{"compound": "Li2BeSiTe4", "space_group": "I-4", "system": "B on the Be site (B_{Be}), 1 in 4", "method": "HSE06 hybrid DFT", "remark": "doubtful: it includes the strain energy of another functional's geometry", "energy of substitution [eV]": 3.34}
{"compound": "ordered RbAgSe0.5Te0.5", "space_group": "P-6m2", "system": "Cu on the Ag site (Cu_{Ag}) (next to 3 Te), 1 in 8", "method": "r2SCAN meta-GGA", "energy of substitution [eV]": 0.11}
{"compound": "SrGa3Al4", "space_group": "P4/mmm", "system": "Sn on the Al site (Sn_{Al}), 1 in 16", "method": "WC", "remark": "doubtful: it includes the strain energy of another functional's geometry", "energy of substitution [eV]": 0.34}
{"compound": "In5Al2P7", "space_group": "P1", "system": "Ge on the In site (Ge_{In}) (site 2 of 5), 1 in 10", "method": "TM", "remark": "doubtful: it includes the strain energy of another functional's geometry", "energy of substitution [eV]": 1.19}